{"compound": "A-type lanthanum oxide", "system": "zirconium-for-lanthanum substitution (Zr_La), q = +1", "method": "DFT (r2SCAN)", "3-atom average of the O net atomic charge (Bader) at 2.1 Å from the defect center [e]": -1.36, "O Bader charge averaged over 2 atoms of the type with the lower signed value among 2 types 2.2 Å from the defect center [e]": -1.42, "O QTAIM charge (single atom, 2.2 Å from the defect centre, higher-valued of 2 site types there) [e]": -1.35, "q_Bader(O) for one atom 3.2 Å from the defect center [e]": -1.42, "6-atom average of the La net atomic charge (Bader) at 3.7 Å from the defect center [e]": 2.10, "2-atom average of the La net atomic charge (Bader) at 3.8 Å from the defect center [e]": 2.09}
{"compound": "beta-gallium oxide", "space_group": "C2/m, no. 12", "system": "oxygen interstitial next to an oxygen interstitial (Oᵢ–Oᵢ), charge +2, on the O site with 3 Ga at 1.84 to 1.94 Å, atom: O with 2 O at 1.42 to 1.44 Å and 1 Ga at 2.15 Å, part of the defect", "method": "DFT (r2SCAN)", "net Bader charge on O in the ground state [e]": -0.17}
{"compound": "HZO", "space_group": "Pc, no. 7", "system": "copper-for-hafnium substitution (Cu_Hf), polar orthorhombic phase, alternating Hf/Zr (001) layers, charge state -3", "method": "DFT (r2SCAN)", "2-atom average of the O net atomic charge (Bader) at 3.1 Å from the defect center [e]": -1.29, "q_Bader(Zr) for one atom 3.2 Å from the defect center [e]": 2.64, "q_Bader(Hf) for one atom 3.2 Å from the defect center [e]": 2.62, "q_Bader(O) for one atom 3.3 Å from the defect center [e]": -1.36, "q_Bader(Hf) for one atom 3.4 Å from the defect center [e]": 2.64, "q_Bader(O) for one atom 3.5 Å from the defect center [e]": -1.35}
{"compound": "amorphous Al2O3 between Mo(110) electrodes", "system": "O atom (bonded to 3 Al at 1.83 to 1.91 Å and 1 Mo at 2.23 Å; 2.2 Å into the amorphous Al2O3 from the electrode's outer plane) in a stack", "method": "DFT (r2SCAN)", "remark": "one small model of the interface; the stack has a lower, rebuilt form", "O Bader charge (ground state) [e]": -1.71, "number of extra electrons on the core-ionised atom in bands within approximately 1 eV of the Fermi level": -0.01}